According to DD-PBE0 on HSE06 geometries, the Be–Zn complex (Be_Ga–Zn_Ga) in alpha-GaN (charge -1, spin 1/2, about C1 symmetry, nucleus: Ga with 4 N at 1.94 to 1.97 Å, 3.45 Å from the atom with the most spin) has a CQ(⁶⁹Ga) of -9.89 MHz and a Voronoi spin population of the atom of -0.002 electrons.